{"compound": "In3AlAs2Sb2", "space_group": "P3m1", "system": "+2% uniaxial strain along [0001]", "method": "PET-OMAD-S (machine-learned potential)", "E_strain [meV/atom]": 2.887, "σ (uniaxial, tension positive) [GPa]": 1.567}
{"compound": "tetragonal HgCd₂MgS₄", "space_group": "I4̄2m, no. 121", "system": "(001) plane strained biaxially by +0.5%", "method": "GGA-PBEsol", "E_strain [meV/atom]": 0.175, "direction-averaged in-plane stress σip (positive for tension) [GPa]": 0.231}
{"compound": "solid hydrogen peroxide (HO)", "space_group": "P4₁2₁2, no. 92", "system": "(110) plane strained biaxially by +2.4%", "method": "r²SCAN+D3(BJ)", "E_strain [meV/atom]": 1.186, "direction-averaged in-plane stress σip (positive for tension) [GPa]": 0.991}
{"compound": "tetragonal zinc diphosphide", "system": "(001) plane strained biaxially by +1%", "method": "r²SCAN", "E_strain [meV/atom]": 1.785, "direction-averaged in-plane stress σip (positive for tension) [GPa]": 1.434}
{"compound": "cubic spinel germanium(IV) nitride", "system": "uniaxial [001] strain of +2%", "method": "DFT-LDA", "E_strain [meV/atom]": 3.638, "σ (uniaxial, tension positive) [GPa]": 6.040}
{"compound": "β-cristobalite silicon dioxide", "space_group": "I4̄2d, no. 122", "system": "shear strain of +3.6% between the [110] and [001] directions", "method": "r²SCAN", "E_strain [meV/atom]": 1.638, "τ [GPa]": 0.893}
{"compound": "trigonal Al₂GaScN₄", "space_group": "P3m1, no. 156", "system": "uniaxially strained by +1% along [0001], zero transverse strain", "method": "r²SCAN+D3(BJ)-ATM", "E_strain [meV/atom]": 1.166, "σ (uniaxial, tension positive) [GPa]": 3.234}
{"compound": "rhombohedral gallium monosulfide (GaS)", "space_group": "R3̄m, no. 166", "system": "uniaxial [112̄0] strain of -2%", "method": "DFT-LDA", "E_strain [meV/atom]": 2.894, "σ (uniaxial, tension positive) [GPa]": -2.299}
{"compound": "rhombohedral W₄Ta", "space_group": "R3̄m, no. 166", "system": "+2% biaxial strain parallel to (112̄0), zero out-of-plane strain", "method": "PET-OMAD-S (machine-learned potential)", "E_strain [meV/atom]": 23.40, "direction-averaged in-plane stress σip (positive for tension) [GPa]": 11.21}
{"compound": "orthorhombic ordered Ba₀.₇₅Ca₀.₂₅Te", "space_group": "Cmmm, no. 65", "system": "+2% biaxial strain parallel to (001), zero out-of-plane strain", "method": "PET-MAD-S 1.6+D3(BJ) (machine-learned potential)", "E_strain [meV/atom]": 7.849, "direction-averaged in-plane stress σip (positive for tension) [GPa]": 1.491}
{"compound": "rhombohedral ordered CaS₀.₅Se₀.₅", "space_group": "R3̄m, no. 166", "system": "(0001) plane strained biaxially by +0.75%", "method": "WC", "E_strain [meV/atom]": 0.714, "direction-averaged in-plane stress σip (positive for tension) [GPa]": 0.777}
{"compound": "monoclinic SbS₂", "space_group": "C2/m, no. 12", "system": "(001) plane strained biaxially by +1%", "method": "r²SCAN+rVV10+SOC", "E_strain [meV/atom]": 1.332, "direction-averaged in-plane stress σip (positive for tension) [GPa]": 0.899}
{"compound": "HgZn3STe3", "space_group": "P3m1", "system": "+1.6% biaxial strain in the (10-10) plane", "method": "GAM", "E_strain [meV/atom]": 2.373, "direction-averaged in-plane stress σip (positive for tension) [GPa]": 0.909}
{"compound": "zinc-blende beryllium telluride", "system": "uniaxial [001] strain of -1.5%", "method": "r²SCAN", "E_strain [meV/atom]": 1.273, "σ (uniaxial, tension positive) [GPa]": -1.175}
{"compound": "tetragonal AlGa₂NP₂", "space_group": "I4̄m2, no. 119", "system": "uniaxial [001] strain of +1.5%", "method": "r²SCAN+rVV10", "E_strain [meV/atom]": 1.395, "σ (uniaxial, tension positive) [GPa]": 1.813}
{"compound": "orthorhombic Si₇C", "space_group": "Pmm2, no. 25", "system": "uniaxial [100] strain of -0.8%", "method": "r²SCAN", "E_strain [meV/atom]": 0.594, "σ (uniaxial, tension positive) [GPa]": -1.302}
{"compound": "orthorhombic Zn₃CdSeTe₃", "space_group": "Amm2, no. 38", "system": "+1% biaxial strain parallel to (010), zero out-of-plane strain", "method": "r²SCAN", "E_strain [meV/atom]": 2.059, "direction-averaged in-plane stress σip (positive for tension) [GPa]": 1.129}
{"compound": "trigonal Al₂InPAs₂", "space_group": "P3m1, no. 156", "system": "uniaxial [0001] strain of -1%", "method": "GFN1-xTB (tight binding)", "E_strain [meV/atom]": 0.662, "σ (uniaxial, tension positive) [GPa]": -0.878}
{"compound": "hexagonal BiTeF", "space_group": "P6₃mc, no. 186", "system": "+2% biaxial strain parallel to (0001), zero out-of-plane strain", "method": "PET-MAD-S 1.6 (machine-learned potential)", "E_strain [meV/atom]": 6.716, "direction-averaged in-plane stress σip (positive for tension) [GPa]": 1.843}
{"compound": "MoNiAl2", "space_group": "Fm-3m", "system": "+2% biaxial strain in the (001) plane", "method": "DFT-LDA", "remark": "doubtful", "E_strain [meV/atom]": 7.201}
{"compound": "tetragonal GaB₂N₂P", "space_group": "I4̄m2, no. 119", "system": "(110) plane strained biaxially by -1.5%", "method": "r²SCAN", "E_strain [meV/atom]": 6.450, "direction-averaged in-plane stress σip (positive for tension) [GPa]": -7.032}
{"compound": "tetragonal platinum monosulfide (PtS)", "space_group": "P4₂/mmc, no. 131", "system": "uniaxially strained by -1.5% along [100], zero transverse strain", "method": "GGA-PBEsol", "E_strain [meV/atom]": 3.207, "σ (uniaxial, tension positive) [GPa]": -3.288}
{"compound": "rhombohedral ordered HgSe₀.₈Te₀.₂", "space_group": "R3m, no. 160", "system": "uniaxially strained by +2.4% along [0001], zero transverse strain", "method": "r²SCAN", "E_strain [meV/atom]": 4.127, "σ (uniaxial, tension positive) [GPa]": 1.778}
{"compound": "L10 CuAu", "space_group": "P4/mmm, no. 123", "system": "uniaxial [110] strain of +1%", "method": "PET-OMat-S (machine-learned potential)", "E_strain [meV/atom]": 0.236, "σ (uniaxial, tension positive) [GPa]": 0.497}
{"compound": "rock-salt CaO", "space_group": "Fm-3m", "system": "+1.5% uniaxial strain along [110]", "method": "rigid-ion Morse (force field)", "E_strain [meV/atom]": 1.317, "σ (uniaxial, tension positive) [GPa]": 2.064}
{"compound": "MgSnBr6", "space_group": "R-3", "system": "-1.5% biaxial strain in the (0001) plane", "method": "DFT-LDA", "E_strain [meV/atom]": 2.264, "direction-averaged in-plane stress σip (positive for tension) [GPa]": -0.867}
{"compound": "rhombohedral Sn₂PbSrO₆", "space_group": "R3, no. 146", "system": "uniaxially strained by +1.6% along [0001], zero transverse strain", "method": "GGA-PBEsol", "E_strain [meV/atom]": 1.176, "σ (uniaxial, tension positive) [GPa]": 1.526}
{"compound": "rhombohedral silver indium diselenide (AgInSe₂)", "space_group": "R3̄m, no. 166", "system": "(112̄0) plane strained biaxially by +0.75%", "method": "HSE", "E_strain [meV/atom]": 0.792, "direction-averaged in-plane stress σip (positive for tension) [GPa]": 0.758}
{"compound": "A15 AuTa₃", "system": "uniaxially strained by +1% along [001], zero transverse strain", "method": "MACE-MPA-0 (machine-learned potential)", "E_strain [meV/atom]": 1.490, "σ (uniaxial, tension positive) [GPa]": 2.738}
{"compound": "tetragonal Mg₄Rb₂KCsP₄", "space_group": "I4mm, no. 107", "system": "(100) plane strained biaxially by +1%", "method": "GGA-PBEsol", "E_strain [meV/atom]": 0.992, "direction-averaged in-plane stress σip (positive for tension) [GPa]": 0.586}
{"compound": "hexagonal magnesium boronitride (Mg₃BN₃)", "space_group": "P6₃/mmc, no. 194", "system": "uniaxially strained by +3% along [11̄00], zero transverse strain", "method": "PET-OMat-S (machine-learned potential)", "E_strain [meV/atom]": 5.090, "σ (uniaxial, tension positive) [GPa]": 4.274}
{"compound": "rhombohedral ordered Mg₀.₅Zn₀.₅O", "space_group": "R3̄m, no. 166", "system": "shear strain of +5.4% between the [0001] and [112̄0] directions", "method": "GGA-PBEsol", "E_strain [meV/atom]": 6.045, "τ [GPa]": 3.745}